{"compound": "tetragonal strontium selenogallate (SrGa₂Se₄)", "space_group": "No. 97", "method": "DFT-r2SCAN", "theoretical density [g/cm3]": 4.758, "nearest-neighbor distance averaged over all atoms [Å]": 2.546, "lattice parameter along the a axis [Å]": 7.788, "c lattice constant [Å]": 6.247, "average bond length from Ga to its 4 closest atoms [Å]": 2.421}
{"compound": "BaAgSiGe2", "space_group": "I4mm", "method": "DFT-r2SCAN", "theoretical density [g/cm3]": 6.254, "nearest-neighbor distance averaged over all atoms [Å]": 2.783, "lattice parameter along the a axis [Å]": 4.607, "c lattice constant [Å]": 10.47, "⟨d⟩ from the Ag site to its 5 NNs [Å]": 2.659}